TiVC2 (titanium vanadium carbide) in R-3m was studied in r²SCAN, where its crystallographic density Dx equals 5.39 g/cc, its atomisation energy per atom equals 6.91 eV atom⁻¹ and its density of states at the Fermi energy equals 0.40 per eV per atom.